orthorhombic NaLiBe2N2 (space group C222_1, orthorhombic) by r2SCAN+rVV10 → bulk modulus 71 GPa
Ta2Si (space group I4/mcm) by PBE → bulk modulus 215 GPa
tetragonal RbMg2HTe2 (space group P4/mmm, tetragonal) by r2SCAN+rVV10 → bulk modulus 29 GPa
Li3Rh5Ir4 (space group Imm2) by PBE → bulk modulus 211 GPa
tetragonal BaAl2Te4 (space group P4/nbm, tetragonal) by r2SCAN → bulk modulus 24 GPa
trigonal Li2TiN2 (space group P-3m1, trigonal) by r2SCAN → bulk modulus 136 GPa
LuOsB4 (space group Cmmm), no spin by r2SCAN → bulk modulus 252 GPa
trigonal Re2OsIrB2 (space group P3m1, trigonal), spin polarisation off by r2SCAN → bulk modulus 375 GPa